Calculated properties

harmonic transition-state theory on r2SCAN+rVV10//rev-vdW-DF2 gives dissociation of adsorbed O2 into 2 adsorbed O atoms on Rh(100) (remark: the same calculation in rev-vdW-DF2 missed its lab check on barriers; it probably has a faster way to split; the saddle is mainly another motion than the bond's breaking) a log10(kf/s⁻¹) at 200 °C of 12.1, a log10(kf/s⁻¹) at 300 °C of 12.2, a log10(kf/s⁻¹) at 400 °C of 12.2, a log10 kb (s⁻¹ per site, unit coverages) at 300 °C of -12.4 and a log10 of the reaction probability per gas-surface collision at 300 °C of 0.0.